Simulation summary

Calculations on the homogeneous gas-phase protolytic reaction between Ta(CH₃O)(CH₃)₃Cl and CH₃OH producing Ta(CH₃O)₂(CH₃)₃ and HCl with ωB97M-V//ωB97X-D3(BJ) (remark: this method missed its lab check on activation energies) yield an enthalpy of activation at 298 K (singlet pathway, from separated reactants) of 13.4 kJ mol⁻¹.
Calculations on the etch reaction ZrF4(s) + N2H4(g) → ZrF4(N2H4)(g) of ZrF₄ bulk in C2/c with RPBE//r2SCAN+rVV10 (remark: only r2SCAN+rVV10 has a lab check's verdict) yield a ΔE_overall per atom removed of -0.28 eV.
With r2SCAN-D4/SMD//B3LYP-D4, we obtain for the aqueous oxidation of the Si-Si bond of Si(OH)3-SiH2CH3 (a cluster model of carbon-doped silicon) by H2O2 (3 further explicit waters, etchant at 1 mol/L, multistep oxidation) (remark: this method missed its lab check; the change with temperature is unreliable) a lg(k/s⁻¹) per bond from Eyring theory at 80 °C and c(etchant) = 1 mol/L of 1.4.
With LAK on r2SCAN geometries, we obtain for CdSe:Al (wurtzite, P6₃mc) with Al replacing 1.39% of the Cd atoms (2.4×10²⁰ cm⁻³) (ordered neutral dopants, r2SCAN+rVV10 lattice parameters of the pristine host, spin-orbit coupling neglected) (remark: not checked against measurements) a Fermi level relative to the conduction band minimum of 0.735 eV.
Calculations on [TeO₂(HO₂)₂(OH)₂]2- (solvent: water) (octahedral, singlet, ligand bound by 2 O, protonated at O ×2; ligand, in any protonation state: peroxide) with B3LYP-D4/C-PCM with 12 explicit outer waters yield a mean length of the bonds between Te and ligand O of 2.115 Å, an average Te–O(oxo) bond length of 1.891 Å, a mean Te–O(hydroxido) bond length of 1.980 Å, a no. of H-bonds donated to outer H₂O of 2 and a total number of HBs accepted from the outer solvating waters of 10.
With B3LYP-D4/C-PCM, we obtain for the intermediate in the aqueous cleavage of the Si-H bond of SiH(SiH3)2-H (a cluster model of silicon) by F⁻ (6 further explicit waters, etchant at 1 mol/L, associative path; at this point: adduct) a distance between the central Si and the leaving H of 1.492 Å, a Si-F bond length (entering group) of 1.976 Å and an angle between the newly bound group and the leaving group at the reaction center of 84 deg.
Calculations on cyclo[CH(CH3)CH2CH2CH2CH2] adsorbed on Ir(100) with r2SCAN+rVV10//rev-vdW-DF2 (remark: the same calculation in rev-vdW-DF2 missed its lab check) yield an energy of adsorption (negative = exothermic) of -1.03 eV and a ΔEf [CH₄(g)/H₂(g) reference] of 3.53 eV.
With r²SCAN, we obtain for monoclinic (P21/c) ZrO2 with Y on 6.25% of the cation sites and Mo on 3.12% of the cation sites (stress-free, one quasi-random Zr29Y2MoO64 cell) (remark: not checked against measurements) an energy relative to the polar orthorhombic Pca2_1 phase of -41.6 meV per formula unit.